First-principles data

1. Ta (P42/mnm), interstitial S diffusion, along the slowest direction, in the (001) plane: RPBE + harmonic transition-state theory on rescaled r2SCAN geometries and vibrations (remark: not checked against measurements) common logarithm of the diffusion constant in m² s⁻¹ at 100 °C -20.1, common logarithm of the diffusion constant in m² s⁻¹ at 400 °C -13.7, common logarithm of the diffusion constant in m² s⁻¹ at 800 °C -10.8, apparent activation energy of the diffusion coefficient at 400 °C 1.06 eV, log10 of the diffusion pre-exponential factor D_0 (m²/s) at 400 °C -5.8
2. bare α-Al2O3(0001), F atom (bonded to Ti) of intact adsorbed TiF4, coverage 0.73 per nm²: r2SCAN+rVV10 (remark: partly dissociated, with a bond stretched by over 18%) length of the F–Ti bond 1.76 angstrom, height z (z = 0 at the top heavy atom of the adsorbate-free surface) 3.1 angstrom
3. GaAs, complex formed by a Te-on-As substitution and an As vacancy defect, net charge +2 e: r2SCAN atoms-in-molecules (AIM) charge of one gallium atom 1.6 Å from the defect's center 0.38 e, q_Bader(Ga) averaged over 2 atoms 3.4 Å from the defect center 0.65 e, q_Bader(As) averaged over 2 atoms 3.4 Å from the defect center -0.67 e, q_Bader(Ga) averaged over 2 atoms 3.5 Å from the defect center 0.61 e, q_Bader(As) averaged over 2 atoms 3.6 Å from the defect center -0.65 e, atoms-in-molecules (AIM) charge of one gallium atom 3.8 Å from the defect's center 0.49 e
4. reaction of Mo(CH3O)Cl3 with CH3OH to form Mo(CH3O)2Cl2 and HCl in the gas phase: r2SCAN-D4//ωB97X-D3(BJ) (remark: the same calculation in ωB97M-V missed its lab check on activation energies; the saddle lies below the separated products) TS enthalpy relative to isolated reactants (triplet surface, T = 298 K) -26.3 kJ/mol